r²SCAN gives GaP3O9 [P21/c] a principal component of the electric field gradient at the gallium site of -0.93 ×10²¹ V/m², a η_Q(Ga) of 0.47, an abs(C_Q) for Ga of 3.84 MHz and a highest nuclear quadrupole resonance frequency of gallium of 1.99 MHz.
r²SCAN predicts that Ti2Pd2Au [No. 63] has an absorptive part of the interband relative permittivity at 0.5 eV of 71, an absorptive part of the interband relative permittivity at 0.75 eV of 33, an absorptive part of the interband relative permittivity at 1 eV of 23, an absorptive part of the interband relative permittivity at 1.25 eV of 23, an absorptive part of the interband relative permittivity at 1.5 eV of 19 and an absorptive part of the interband relative permittivity at 2 eV of 20.